PET-MAD-S 1.6 (machine-learned potential) run on Ag2CuZn [P4mm, tetragonal] (remark: without LO-TO splitting) finished: top optical phonon = 190 cm⁻¹
HLE17 run on ScBi2InO6 [R3, rhombohedral] finished: hole mass (harmonic mean over directions) = 3.318 m_e
DFT (r2SCAN) run on BaAg2HfSe4 [I222, orthorhombic] finished: bulk modulus = 33 GPa
PET-OMAD-S (machine-learned potential) run on Hf2N [R-3m] finished: energy of formation = -1.33 eV per atom